{"compound": "barium nickel copper silicide Ba2Ni4CuSi4", "space_group": "C2/m", "method": "r2SCAN", "reflectivity at 450 nm [%]": 40, "reflectivity at 550 nm [%]": 46, "reflectivity at 633 nm [%]": 52, "reflectivity at 650 nm [%]": 53}
{"compound": "zirconium iron boride ZrFeB4", "space_group": "Cmmm", "method": "r2SCAN", "G [GPa]": 203, "Young's modulus [GPa]": 468, "ν": 0.15, "theoretical density [g/cc]": 5.98, "bulk modulus of elasticity [GPa]": 219, "elastic anisotropy (universal index)": 0.19}
{"compound": "CsCo2RhCl8", "space_group": "R-3", "method": "r2SCAN+U+rVV10 shifted to the HSE06 gap", "photon energy at which the direct absorption coefficient reaches 1 μm⁻¹ [eV]": 3.08, "computed absorption onset energy minus bandgap [eV]": 0.07, "photon energy at which the direct absorption coefficient reaches 10 μm⁻¹ [eV]": 3.31, "direct contribution to the absorption coefficient at 589 nm [per μm]": 0.00, "ideal solar cell efficiency for a 0.5 μm thick absorber with direct absorption only [%]": 3.5}
{"compound": "YbNiGe", "space_group": "Pnma", "method": "r2SCAN", "imaginary part of the interband dielectric function at 0.5 eV": 69, "imaginary part of the interband dielectric function at 0.75 eV": 47, "imaginary part of the interband dielectric function at 1 eV": 29, "imaginary part of the interband dielectric function at 1.25 eV": 19, "imaginary part of the interband dielectric function at 1.5 eV": 15, "imaginary part of the interband dielectric function at 2 eV": 16}
{"compound": "intermetallic CaNb2Rh3", "space_group": "P4/mmm", "method": "r2SCAN", "colour parameter L*": 75, "a* coordinate in CIELAB color space": 5, "yellowness (b*)": -3, "chroma in the CIE L*a*b* colour space": 6}
{"compound": "LiCoP2O7", "space_group": "P1", "method": "r2SCAN+U shifted to the HSE06 gap", "long-wavelength limit of the optical refractive index n_∞": 1.85, "high-frequency dielectric constant": 3.41, "n at 589 nm": 1.94, "long-wavelength refractive-index anisotropy": 0.085, "birefringence Δn at 589 nm": 0.124, "constringence": 9.1}
{"compound": "rubidium magnesium uranium chloride RbMgUCl6", "space_group": "P-31c", "method": "r2SCAN+U", "centroid of the occupied Cl 3p PDOS (E_VBM = 0) [eV]": -4.10}
{"compound": "intermetallic ZrNi4Ru", "space_group": "F-43m", "method": "r2SCAN + SOC", "orbital contribution to the Zr magnetic moment with spins oriented along the a axis [μ_B]": -0.005, "orbital contribution to the Ni magnetic moment with spins oriented along the a axis [μ_B]": 0.032, "orbital contribution to the Ru magnetic moment with spins oriented along the a axis [μ_B]": 0.063}